## amorphous In-Ga mixed oxide with a molar In-to-Ga ratio of 1:2, Ga atom (with a share of the trapped electrons; neighbours O at 1.87, 1.89 and 1.91 Å; nearest metal In at 2.67 Å; 1.78 Å from the defect) at an O vacancy (charge 0; the missing O was bonded to 1 In and 2 Ga; nearest metals In at 1.7 Å, Ga at 1.8 Å, Ga at 2.8 Å, Ga at 3.1 Å and In at 3.3 Å)
HSE06 on r²SCAN geometries results
remark: such values missed their lab check; a learned potential made the glass; includes a lasting rearrangement of the glass
quadrupole interaction constant C_Q of the ⁷¹Ga nucleus: -16.9 MHz
EFG tensor asymmetry: 0.80

## bare (110)-oriented rutile GeO2 surface, etch step CH3F(g) → CH3 (on 1 O) + F (on 1 Ge) (CH3F breaking its C-F bond), 1.07 nm² cell
RPBE//r²SCAN+rVV10 results
remark: not checked against measurements; sensitive to the slab's thickness
initial-state adsorption energy Ead (negative for binding): 0.00 eV
reaction energy from separated reactants to product: -0.95 eV

## *Al(C2H5)3F + *RuF4 → *Al(C2H5)2F + *Ru(C2H5)F4 on the mixed Al/Ru-terminated RuAl(110) surface
RPBE//rev-vdW-DF2 results
remark: a bond is so stretched that an adsorbate may be little more than its pieces; the barrier may be far too high, as the path may not begin at the reactant's lowest pose; the path's real top is probably higher; only an estimate, as no saddle converged; further bonds break past the saddle
activation energy Ea (reference: reactants adsorbed separately): 2.01 eV

## a-SiO2-coated MoS2 monolayer, Mo atom (bonded to 1 F at 2.19 Å and 5 S at 2.37 to 2.38 Å; bonded to the added F; 3.0 Å into the monolayer MoS2 from the other interface) at an S vacancy with added 2 F (charge +2; 1.2 Å into the monolayer MoS2 from the interface) in a stack
HSE06 ΔSCF on HSE06+D3(BJ) geometries results
remark: atoms' shifts narrowly missed their lab check; one small model of the interface
ΔBE (Mo 3d, same atom, with defect minus without): 1.21 eV

## bare MgO(100), reaction Mg* + 2 HCl(g) + 2 THF(g) → Mg vacancy holding 2 H + MgCl2(THF)2(g) at a top Mg atom (originally bonded to 5 O), 1.41 nm² cell
rev-vdW-DF2//r²SCAN+rVV10 results
remark: not checked against measurements
overall reaction energy, normalized per atom removed: -1.21 eV

## (100)-oriented anatase TiO2/SiO2 superlattice, 2 and 1 cation planes in turn, stress-free, space group P1, the ideal anatase cell's axes
LDA results
remark: not checked against measurements
a: 3.481 angstrom
cell length b: 3.736 angstrom
cell parameter along the c axis: 9.960 angstrom
cell volume per formula unit: 32.39 Å3
largest deviation of α, β or γ from 90°: 0.4 °

## Si(100)-(2×1), with one F on each dimer atom, C atom (in C2H6N; bonded to 3 H and N; one of 2 alike) of reacted Ti(NMe2)4 (split into C6H18FN3Ti (with F from the slab, with no bond to the surface) and C2H6N (on Si)), coverage 0.85 per nm²
r²SCAN on r²SCAN+rVV10 geometries results
remark: other products may be lower
C Bader charge (ground state): 0.37 e
Bader charge on core-ionised C, counting the hole's positive charge: -0.78 e
Bader electrons gained by the adsorbate upon core-hole creation (overestimates the charge transfer): 0.16
difference between the highest and lowest initial-state C 1s shifts of like atoms: 0.12 eV

## Ti2AlC (P63/mmc), vanadium diffusion via vacancies, starting from V on Al's site and a vacancy of Al, whose lowest pair has V moved to Ti's site
PBEsol on r²SCAN geometries results
remark: the same calculation in r2SCAN missed its lab check; an upper bound
activation energy of diffusion at a fixed vacancy concentration: 0.87 eV

## o-hafnium oxide (Pca21), O self-interstitial next to an O self-interstitial, charge +1, spin 1/2, about C1 symmetry, nucleus: O with 1 O at 1.32 Å and 2 Hf at 2.15 to 2.18 Å, part of the defect and with the most spin
r²SCAN on HSE06 geometries results
remark: this charge is never the stable one; the electron may be partly the host's own
Voronoi spin population of the atom: 0.455 electrons

## NH3* on hfac-precovered Ir(211) (1.6 hfac/nm²), 1.82 nm² cell, hfac: hexafluoroacetylacetonate
rev-vdW-DF2 results
q_ads (Bader): 0.26 e
adsorption-induced work function change: -0.36 eV
highest harmonic vibrational frequency of the adsorbate: 3439 cm^-1

## cleavage of the Si-H bond of SiH(GeH3)2-H (a cluster model of SiGe) by HF2⁻ with NH4⁺ in aqueous solution, 3 further explicit waters, etchant at 1 mol/L, its parts already together, associative path
ωB97M-V/SMD//B3LYP-D4 results
remark: this method missed its lab check
relative Gibbs energy of the pre-reactive complex (25 °C, separated reactants as zero): 26.9 kJ mol⁻¹
Gibbs activation energy ΔG‡ of TS1 measured from the separate reactants (2 H transfers with formation of the Si-F bond, 25 °C): 75.7 kJ mol⁻¹
free energy of the adduct intermediate relative to the isolated reactants at 25 °C: 62.0 kJ mol⁻¹
G_rel of the second TS (Si–H bond rupture with H transfer, 25 °C, zero at the isolated reactants): 83.4 kJ mol⁻¹
ΔG(separated reactants → product complex) at 25 °C: -44.5 kJ mol⁻¹

## H-covered AlN(0001)-2×2 with N adatoms, reaction Ga(C2H5)3(g) + H* → Ga(C2H5)2* + C2H6(g) (exchange with a surface group; the molecule's C atom bonds to the surface group's H atom, and the rest of the molecule stays on the surface) at a surface N adatom, 1.00 nm² cell
HSE06-D3(BJ)//r²SCAN+rVV10 results
remark: not checked against measurements; a higher saddle may lie on the way; a lower path may exist; the saddle covers only a later part of the step; the saddle covers only part of the step
reverse barrier from the adsorbed products: 0.68 eV

## a-Si2N2O carrying 1.7 NH2, 3.4 OH and 3.4 NH groups per square nanometre, surface N atom (bonded to 2 Si, and to C of the adsorbate; 2.7 Å below the adsorbate-free surface's top heavy atom) beside reacted CF2 (inserted into a surface Si-N bond), coverage 0.85 per nm²
r²SCAN on r²SCAN+rVV10 geometries results
remark: one small patch, and a learned potential made the glass; the surface is metastable, as it has a lower form; other products may be lower
N Bader charge (ground state): -1.93 e
Bader charge on core-ionised N, counting the hole's positive charge: -1.52 e

## diamond-cubic Ge (Fd-3m), interstitial vanadium (V, which isn't a vacancy), at the measured lattice, charge +1, spin 2, about Td symmetry, nucleus: Ge with 4 Ge at 2.45 Å, 4.71 Å from the atom with the most spin, mean of 12 alike
HSE results
remark: a mean over unlike nuclei or directions; the isotropic part lacks core polarization
smallest-magnitude principal value of the ⁷³Ge hyperfine tensor: -1.38 MHz
⁷³Ge principal hyperfine coupling constant of intermediate magnitude: -1.40 MHz
⁷³Ge principal hyperfine coupling constant (largest in magnitude): -1.44 MHz

## elementary step SiF2I2* → SiF2I* + I* at the Co/Si-terminated (110) surface of CoSi2
r²SCAN+rVV10//rev-vdW-DF2 results
remark: not checked against measurements
ΔEr (each adsorbed species calculated separately): -1.77 eV

## clean alpha-Al2O3 (0001), ordered monolayer of the phosphonic acid C7H9O3P (R-PO(OH)2 → RPO3H* + H*, R = benzyl, H* on a surface anion)
optB88-vdW on rev-vdW-DF2 geometries results
remark: not checked against measurements; a small difference, which magnifies errors; at one density or more, protons moved, so the layer isn't quite the equation's product; at one density or more, the molecules pull a cation off the surface, and may etch it; at one density or more, includes a rearrangement of the surface
incremental reaction energy per added molecule (3.41 → 5.11 nm⁻², negative if exothermic): -2.6 eV